## CuCs$_4$Ge$_2$O$_7$ [#2]
r²SCAN+U results
mean Bader atomic volume of cesium: 36.2 Å³
mean Bader atomic volume of copper: 14.6 Å³
mean Bader atomic volume of germanium: 8.3 Å³
mean Bader atomic volume of oxygen: 17.8 Å³

## Sr4IrSn [C2/c]
r²SCAN results
average QTAIM charge of Sr: 1.16 e
average QTAIM charge of Ir: -2.16 e
average QTAIM charge of Sn: -2.47 e

## monoclinic F10MoRb4 [Cm]
r²SCAN results
V/N: 19.3 Å^3/atom

## InScGe [#63]
r²SCAN results
average QTAIM charge of Sc: 1.49 e
average QTAIM charge of In: -0.12 e
average QTAIM charge of Ge: -1.36 e

## C$_8$H$_{12}$N$_6$O$_6$ [#14]
r²SCAN+rVV10 results
conduction-band density-of-states effective mass: 8.7 m_0
conduction band effective density of states N$_c$ at 300 K: 6.5e+20 per cm³
energy of the next conduction band above the lowest one: 0.00 eV
effective hole mass: 5.1 m_0
density of states effective mass of holes: 7.7 m_0
effective density of states in the valence band at 300 K: 5.4e+20 per cm³

## Ir$_2$La$_2$Si [#15]
r²SCAN results
real part of the dielectric function at 633 nm: 3.4
ε″(633 nm): 19

## SrSn3S4 [Pm]
r²SCAN+rVV10 results
E above hull: 39 meV atom⁻¹
E$_{coh}$: 4.06 eV per atom
mass per unit volume: 4.84 g/cm^3
formation energy per atom including spin-orbit coupling: -0.970 eV per atom

## La$_8$CSe$_4$S$_3$ [#166]
r²SCAN+rVV10 results
unscreened plasma energy of the conduction electrons: 2.65 eV
minimum principal-axis bare plasma energy ħω_p,min: 2.54 eV
lowest bulk plasmon energy: 11.68 eV
LSPR quality factor −ε′/ε″ (λ = 633 nm): 0.13
solar absorptance α$_s$ (opaque): 53 %
visible light transmittance of a 10 nm film: 76 %

## SrZn3Ga [I4mm]
r²SCAN results
V/N: 20.1 Å^3/atom

## Sn$_2$ZnAu [#160]
r²SCAN results
V/N: 23.0 Å^3/atom

## Ga$_2$Pt$_5$Fe [#65]
r²SCAN results
C11: 294 GPa
C12: 179 GPa
C13: 186 GPa
C22: 306 GPa
C23: 182 GPa
C33: 293 GPa

## PtNiMg$_2$ [#225]
r²SCAN results
R(450 nm): 57 %
R(550 nm): 63 %
R(633 nm): 68 %
R(650 nm): 68 %